Simulation summary

When a surface Pd atom (bonded to H and 9 Pd, and to As of the adsorbate; 0.1 Å above the adsorbate-free surface's top heavy atom) beside reacted AsH3 (split into As (on Pd) and 3 × H (on Pd)) on bare Pd(111) (coverage 0.95 per nm²) is calculated with r²SCAN ΔSCF on r²SCAN+rVV10 geometries (remark: its lab check passed, but had no case like this; other products may be lower), the EB(Pd 3d5/2) (EF = 0, calibrated to one experimental line) is 335.93 eV, the Pd 3d5/2 relative binding energy (substrate line set to zero) is 0.85 eV, the initial-state contribution to the substrate-referenced palladium 3d5/2 binding-energy shift is 0.42 eV and the final-state component of the Pd 3d5/2 CLS (referenced to the substrate line) is 0.43 eV.